Computed values

r²SCAN on HSE06 geometries predicts that Al on Hf's site next to La on Hf's site in HfZrO4 (Pc) (polar orthorhombic phase, Hf and Zr in alternate (001) planes, charge -1, spin 1/2, about C1 symmetry, nucleus: Zr with 7 O at 2.06 to 2.29 Å, 3.55 Å from the atom with the most spin) (remark: this charge is never the stable one) has a quadrupole coupling eQVzz/h of ⁹¹Zr of -26.9 MHz and a net spin on the atom (in its Voronoi cell) of -0.002 electrons.
HSE06 hybrid DFT gives the (Ta(Zr)–Sr(Zr)) defect complex in monoclinic zirconium oxide (P2₁/c, No. 14) (charge 0, spin 1/2, about C1 symmetry, nucleus: Zr with 7 O at 2.04 to 2.24 Å, 3.13 Å from the atom with the most spin) (remark: this charge is never the stable one) a quadrupole coupling eQVzz/h of ⁹¹Zr of -24.0 MHz, a field-gradient asymmetry η of 0.23, a net spin on the atom (in its Voronoi cell) of -0.005 electrons, a net s spin on the atom (in its PAW sphere) of -0.001 electrons and a net d spin on the atom (in its PAW sphere) of -0.003 electrons.
PBEsol on HSE06 geometries gives the point defect F(O) in zirconium orthosilicate (I4₁/amd, No. 141) (charge 0, spin 1/2, about Cs symmetry, nucleus: Zr with 7 O at 2.12 to 2.34 Å, with the most spin) (remark: not checked against measurements; this charge is never the stable one) a quadrupole coupling eQVzz/h of ⁹¹Zr of 13.2 MHz.
HSE06 hybrid DFT gives Lu on Hf's site next to Zr on Hf's site in monoclinic HfO2 (P21/c) (charge 0, spin 1/2, about C1 symmetry, nucleus: Zr with 7 O at 2.01 to 2.27 Å, part of the defect, 3.8 Å from the atom with the most spin) a quadrupole coupling eQVzz/h of ⁹¹Zr of -24.5 MHz, a field-gradient asymmetry η of 0.22, a net spin on the atom (in its Voronoi cell) of -0.001 electrons and a net d spin on the atom (in its PAW sphere) of -0.001 electrons.